InBP2 (space group R3m, No. 160) by r²SCAN → computed energy gap 0.2 eV
ordered Sn0.5Si0.5O2 (space group P2, No. 3), +1.5% uniaxial strain along [010] by rigid-ion Morse (force field) → cell volume per atom 16 Å³ per atom
Mo2TiWTe8 (space group Pm, No. 6) by r²SCAN+rVV10 → computed energy gap 0.0 eV
NbP (space group I41md), +1.5% biaxial strain in the (100) plane, other dimensions held by GGA-PBE → lowest ω_opt(Γ) (< 0 if imaginary) 172.6 1/cm
HgZnSeTe (space group R3m) by SevenNet-0 (machine-learned potential) → E_form -0.4 eV atom⁻¹
fcc iridium by DFT-LDA → D(E) averaged from about 0.2 eV below to about 0.2 eV above E_F 0.860 states/eV per atom, average Fermi velocity 8.377 10⁵ m/s, arithmetic mean of the Voigt and Reuss shear moduli 243.4 GPa, Young's modulus (Voigt–Reuss–Hill average) 608.7 GPa, elastic stiffness constant C11 649.1 GPa, elastic stiffness constant C12 285.4 GPa [lab value: shear modulus 210 GPa (fcc, 293 K), Young's modulus 520 GPa (fcc), C11 599.47 GPa (single crystal, 298 K), C12 249 GPa (fcc)]
NbMoCSi (space group R3m), -3.6% biaxial strain in the (11-20) plane, other dimensions held by r²SCAN → D(E) averaged from about 0.2 eV below to about 0.2 eV above E_F 0.717 states/eV per atom, average Fermi velocity 3.940 10⁵ m/s, strain-induced change in total energy 56.25 meV atom⁻¹, average of the two in-plane principal stresses (tension taken as positive) -20.17 GPa
W4CoNi (space group R-3m) by PET-OMat-S (machine-learned potential) (remark: without LO-TO splitting) → maximum zone-center phonon frequency (no LO-TO splitting) 227 1/cm